Simulation summary

DFT-r2SCAN run on NiGe/ZnS (110) stack finished: interfacial energy γ = 1.38 J/m2
DFT-r2SCAN run on Ta on BeTe(110) finished: interfacial energy γ = 0.611 J/m2
DFT-r2SCAN run on Pd2Si/CdS (000-1) stack finished: interfacial energy γ = 1.02 J/m2
DFT-r2SCAN run on RhGe/InAs (100) stack finished: interfacial energy γ = 0.910 J/m2
DFT-r2SCAN run on NiAs/GaP (100) stack finished: interfacial energy γ = 1.00 J/m2
DFT-r2SCAN run on Sr/Si (111) stack finished: interfacial energy γ = -0.752 J/m2
DFT-r2SCAN run on W/CdSe (10-10) stack finished: interfacial energy γ = 1.63 J/m2
DFT-r2SCAN run on Au/BP (110) stack finished: interfacial energy γ = 1.49 J/m2